Computed values

1. amorphous InGaZnO4 generated with a cooling rate of 270 K/ps, O atom (bonded to 1 In, 1 Ga and 1 Zn; 3.74 Å from the defect) at interstitial H (charge +1; as a hydroxyl; nearest metals Zn at 2.6 Å, In at 2.6 Å, In at 2.7 Å, Zn at 2.9 Å and Ga at 3.2 Å): LAK on r2SCAN geometries (remark: such values missed their lab check; a learned potential made the glass; includes a lasting rearrangement of the glass) ¹⁷O QCC (C_Q) 4.24 MHz
2. non-crystalline Ga-Zn oxide of metal composition Ga:Zn = 1:2, O atom (bonded to 1 Ga and 2 Zn at 1.88 to 1.91 Å), defect-free, quenched sample 5: r2SCAN with semicore states (remark: such values missed their lab check; a learned potential made the glass) ¹⁷O QCC (C_Q) 4.94 MHz
3. amorphous In-Ga-Zn oxide (In:Ga:Zn = 1:4:1), O atom (bonded to 2 Ga and 1 Zn; 2.48 Å from the defect) at an O vacancy (charge +2; the missing O was bonded to 2 Ga and 1 Zn; nearest metals Ga at 1.6 Å, Ga at 2.4 Å, Zn at 2.7 Å, Ga at 3.0 Å and Ga at 3.5 Å): LAK on r2SCAN geometries (remark: such values missed their lab check; a learned potential made the glass; includes a lasting rearrangement of the glass) ¹⁷O QCC (C_Q) 6.07 MHz
4. amorphous oxide with a metal composition of In:Ga:Zn = 3:2:1, O atom (bonded to 4 In at 2.20 to 2.23 Å), defect-free, quenched sample 8: r2SCAN with semicore states (remark: such values missed their lab check; a learned potential made the glass) ¹⁷O QCC (C_Q) -1.95 MHz
5. a-Ga2O3, O atom (bonded to 3 Ga; 3.18 Å from the defect) at interstitial H (charge -1; as H on metal; nearest metals Ga at 1.5 Å, Ga at 2.5 Å, Ga at 2.8 Å, Ga at 3.2 Å and Ga at 3.4 Å): HSE06 on r2SCAN geometries (remark: such values missed their lab check; a learned potential made the glass; usually not the lowest form at this charge) ¹⁷O QCC (C_Q) 5.27 MHz
6. amorphous Ga-Zn oxide (Ga:Zn = 1:5), O atom (bonded to 4 Zn at 1.88 to 2.08 Å) (the lower in coupling of 2 such), defect-free, quenched sample 4: r2SCAN with semicore states (remark: such values missed their lab check; a learned potential made the glass) ¹⁷O QCC (C_Q) 2.72 MHz
7. non-crystalline In-Zn oxide of metal composition In:Zn = 2:1, O atom (bonded to 3 In and 1 Zn at 2.04 to 2.21 Å), defect-free, quenched sample 8: LAK on r2SCAN geometries (remark: such values missed their lab check; a learned potential made the glass) ¹⁷O QCC (C_Q) -2.27 MHz
8. amorphous In-Ga-Zn oxide (In:Ga:Zn = 2:3:1), O atom (neighbours Ga at 1.89 Å (which has 5 O), In at 2.12 Å (5 O), In at 2.34 Å (6 O), In at 2.42 Å (4 O); 2.52 Å from the defect) at an O vacancy (charge 0; the missing O was bonded to 2 In, 1 Ga and 1 Zn; nearest metals In at 1.9 Å, Ga at 2.2 Å, Zn at 2.4 Å, In at 2.8 Å and Ga at 3.5 Å): HSE06 on r2SCAN geometries (remark: such values missed their lab check; a learned potential made the glass; the sign means little, as η is near 1) ¹⁷O QCC (C_Q) -2.88 MHz, EFG tensor asymmetry 1
9. non-crystalline In-Ga oxide of metal composition In:Ga = 1:2, O atom (bonded to 1 In and 2 Ga; 3.98 Å from the defect) at interstitial H (charge -1; as a hydroxyl; nearest metals Ga at 2.4 Å, In at 2.6 Å, Ga at 2.7 Å, Ga at 2.8 Å and Ga at 3.1 Å): LAK on r2SCAN geometries (remark: such values missed their lab check; a learned potential made the glass; metals trap two of the electrons, and in HSE06 such forms are almost never as stable as charge +1; includes a lasting rearrangement of the glass) ¹⁷O QCC (C_Q) 4.40 MHz
10. amorphous oxide with a metal composition of In:Ga:Zn = 1:2:1, O atom (bonded to 1 In, 1 Ga and 1 Zn at 1.84 to 2.05 Å), defect-free, quenched sample 6: r2SCAN with semicore states (remark: such values missed their lab check; a learned potential made the glass) ¹⁷O QCC (C_Q) 5.32 MHz
11. amorphous oxide with a metal composition of In:Ga:Zn = 2:1:3, O atom (bonded to 2 In and 1 Ga; 2.86 Å from the defect) at an O vacancy holding two H (charge 0; as two H on metals; the missing O was bonded to 3 In and 1 Zn; nearest metals In at 2.0 Å, In at 2.1 Å, Zn at 2.5 Å, In at 2.6 Å and Zn at 3.2 Å): LAK on r2SCAN geometries (remark: such values missed their lab check; a learned potential made the glass) ¹⁷O QCC (C_Q) 4.09 MHz
12. non-crystalline Ga-Zn oxide of metal composition Ga:Zn = 5:1, O atom (bonded to 2 Ga and 1 Zn; 3.70 Å from the defect) at an O vacancy holding one H (charge +1; as H on metal; the missing O was bonded to 3 Ga; nearest metals Ga at 1.8 Å, Ga at 2.3 Å, Ga at 3.1 Å, Zn at 3.1 Å and Ga at 3.5 Å): HSE06 on r2SCAN geometries (remark: such values missed their lab check; a learned potential made the glass) ¹⁷O QCC (C_Q) 6.65 MHz
13. amorphous In-Ga-Zn oxide (In:Ga:Zn = 4:1:1), O atom (bonded to 3 In and 1 Ga; 3.17 Å from the defect) at an O vacancy (charge 0; the missing O was bonded to 2 In and 1 Ga; nearest metals Ga at 1.6 Å, In at 1.8 Å, In at 2.5 Å, In at 3.3 Å and In at 3.5 Å): LAK on r2SCAN geometries (remark: such values missed their lab check; a learned potential made the glass; the sign means little, as η is near 1) ¹⁷O QCC (C_Q) 1.95 MHz
14. non-crystalline Ga-Zn oxide of metal composition Ga:Zn = 2:1, O atom (bonded to 2 Ga and 1 Zn; 3.62 Å from the defect) at an O vacancy (charge 0; the missing O was bonded to 2 Ga and 1 Zn; nearest metals Ga at 1.5 Å, Ga at 1.6 Å, Zn at 2.4 Å, Zn at 3.1 Å and Ga at 3.2 Å): HSE06 on r2SCAN geometries (remark: such values missed their lab check; a learned potential made the glass) ¹⁷O QCC (C_Q) 5.94 MHz
15. non-crystalline In-Ga oxide of metal composition In:Ga = 1:5, O atom (bonded to 3 Ga; 2.96 Å from the defect) at an O vacancy (charge +2; the missing O was bonded to 1 In and 2 Ga; nearest metals Ga at 2.2 Å, Ga at 2.4 Å, Ga at 2.8 Å, Ga at 2.8 Å and In at 2.9 Å): DFT-r2SCAN (remark: such values missed their lab check; a learned potential made the glass) ¹⁷O QCC (C_Q) 4.25 MHz, EFG tensor asymmetry 0.25
16. amorphous Ga-Zn oxide (Ga:Zn = 1:1), O atom (neighbours Ga at 1.80 Å (which has 4 O), Zn at 1.91 Å (4 O), Zn at 1.91 Å (4 O); 3.32 Å from the defect) at an O vacancy (charge +2; the missing O was bonded to 1 Ga and 2 Zn; nearest metals Zn at 2.5 Å, Zn at 2.5 Å, Ga at 2.8 Å, Ga at 3.1 Å and Ga at 3.4 Å): DFT-r2SCAN (remark: such values missed their lab check; a learned potential made the glass; includes a lasting rearrangement of the glass) ¹⁷O QCC (C_Q) 5.02 MHz, EFG tensor asymmetry 0.52